Simulation summary

Formula	Symmetry	System	Functional	Remark	Result
AgF2	I4/mcm	(100) surface, 8.3 Å film	r2SCAN+rVV10	-	IP 7.53 eV
Ge₅Si₇	#6	-	r²SCAN	-	a-axis length 5.523 Å; lattice parameter b 3.915 Å; unit-cell parameter c 11.75 Å
ThSi2	P6/mmm	neutral Si vacancy, 24-atom cell	r²SCAN	-	average outward displacement of the defect's nearest neighbors -0.083 Å; largest displacement magnitude among host-lattice atoms 0.083 Å
In₅Sn₃	#123	Ag(In) center (site 1 of 3), 1/20 substitution	r²SCAN	-	a-axis length 3.502 Å; unit-cell parameter c 17.27 Å; average bond length at the dopant site (12 nearest neighbors) 3.246 Å; relative variation of the volume per atom -0.941 %
Ti3Ru2	P4/mmm	(101) surface, 9.0 Å film	r²SCAN	-	work function φ 3.76 eV
orthorhombic Cu₂GeSe₃	-	Sn(Se) center (next to 2 Cu and 2 Ge), 1/15 substitution	BEEF-vdW	-	average DOS within approximately ±0.4 eV of the Fermi level 0.237 states/eV per atom
Mn₂CrGeS₆	#146	-	r²SCAN	-	a-axis length 6.146 Å; unit-cell parameter c 16.54 Å
1T-PdSe₂	#164	-	PBEsol+DMFT	-	largest long-lived d-shell local moment in the paramagnetic state 0.038 Bohr magnetons; highest instantaneous on-site magnetic moment of the d electrons 0.960 Bohr magnetons; m*/m_band 1.037
Ga₃NAsSb	#44	(100) face, 11.2-Å-thick slab	DFT-LDA	doubtful: it includes the strain energy of another functional's geometry	surface formation energy 0.43 J/m2
MgZnSe₂	#156	Vac(Zn)[0] center (site 3 of 3), periodic cell with 36 atoms	r²SCAN	-	average outward displacement of the defect's nearest neighbors 0.043 Å; largest displacement magnitude among host-lattice atoms 0.232 Å
Hf4Sb2AsP	P-3m1	(11-20) surface, 7.6 Å film	PET-OMAD-S (machine-learned potential)	-	surface formation energy 1.53 J/m2
ZrTiV₂Mo₄N₈	#12	-	r²SCAN	-	formation enthalpy -0.94 eV atom⁻¹